## indium phosphate (I-4)
DFT-PBEsol results
elastic stiffness c33: 24.89 GPa
elastic stiffness c44: 9.45 GPa
Poisson's ratio (Voigt–Reuss–Hill average): 0.284
longitudinal wave speed c_L in a polycrystal: 2.945 km s⁻¹
transverse wave speed c_T in a polycrystalline solid: 1.617 km s⁻¹
Debye temperature Θ_D from the average sound velocity: 207.0 K

## intermetallic MgLaZn2In (I-4m2)
DFT-PBEsol results
elastic stiffness c33: 100.5 GPa
elastic stiffness c44: 46.94 GPa
Poisson's ratio (Voigt–Reuss–Hill average): 0.249
longitudinal wave speed c_L in a polycrystal: 4.329 km s⁻¹
transverse wave speed c_T in a polycrystalline solid: 2.503 km s⁻¹
Debye temperature Θ_D from the average sound velocity: 295.9 K

## calcium zinc silicide CaZn4Si3 (P4/mmm)
DFT (LDA) results
elastic stiffness c33: 124.2 GPa
elastic stiffness c44: 43.15 GPa
Poisson's ratio (Voigt–Reuss–Hill average): 0.350

## intermetallic Ti3Cu2 (I4/mmm)
DFT-PBEsol results
elastic stiffness c33: 175.3 GPa
elastic stiffness c44: 88.33 GPa
Poisson's ratio (Voigt–Reuss–Hill average): 0.316
longitudinal wave speed c_L in a polycrystal: 5.841 km s⁻¹
transverse wave speed c_T in a polycrystalline solid: 3.029 km s⁻¹
Debye temperature Θ_D from the average sound velocity: 415.1 K
measured: Cu0.4Ti0.6 (alloy, amorphous): Debye temperature = 306 K (calorimetric, melt-spun ribbon, from low-temperature T^3 term, pulse calorimetry)

## lanthanum bismuth telluride La4Bi3Te (I4/mmm)
DFT-PBEsol results
elastic stiffness c33: 141.4 GPa
elastic stiffness c44: 16.17 GPa
Poisson's ratio (Voigt–Reuss–Hill average): 0.275

## intermetallic Ti3RhPt2 (P4/mmm)
DFT-PBEsol results
elastic stiffness c33: 347.7 GPa
elastic stiffness c44: 88.61 GPa
Poisson's ratio (Voigt–Reuss–Hill average): 0.337
longitudinal wave speed c_L in a polycrystal: 5.172 km s⁻¹
transverse wave speed c_T in a polycrystalline solid: 2.562 km s⁻¹
Debye temperature Θ_D from the average sound velocity: 348.7 K

## intermetallic SrRh3Zn2 (P6/mmm)
DFT-HSE06 results
elastic stiffness c33: 230.9 GPa
elastic stiffness c44: 58.31 GPa
Poisson's ratio (Voigt–Reuss–Hill average): 0.309
longitudinal wave speed c_L in a polycrystal: 4.788 km s⁻¹
transverse wave speed c_T in a polycrystalline solid: 2.519 km s⁻¹
Debye temperature Θ_D from the average sound velocity: 322.9 K

## HfRu6Zn (P-6m2)
DFT-PBEsol results
elastic stiffness c33: 438.7 GPa
elastic stiffness c44: 77.42 GPa
maximum phonon frequency at Γ (simulation cell): 245.2 cm-1
Poisson's ratio (Voigt–Reuss–Hill average): 0.351
longitudinal wave speed c_L in a polycrystal: 5.442 km s⁻¹
transverse wave speed c_T in a polycrystalline solid: 2.608 km s⁻¹